Computed values

r2SCAN gives an O atom (neighbours Ga at 1.81 Å (which has 4 O), Zn at 1.99 Å (4 O), In at 2.06 Å (4 O); 1.8 Å from the defect) at an O vacancy (charge +2; the missing O was bonded to 3 In and 1 Ga; nearest metals Ga at 2.1 Å, In at 2.4 Å, In at 2.4 Å, In at 2.6 Å and In at 3.1 Å) in low-density amorphous structure of InGaZnO4 at 5.53 grams per cubic centimetre (remark: not checked against measurements; a learned potential made the glass; without the cell's charged background, about 0.2 eV higher per unit of positive charge; with the core hole its sign may differ) an initial-state O 1s binding-energy shift (relative to its element's mean in the defect-free film) of 0.66 eV and an initial-state O 1s binding-energy shift (relative to the same atom without the defect) of 1.05 eV.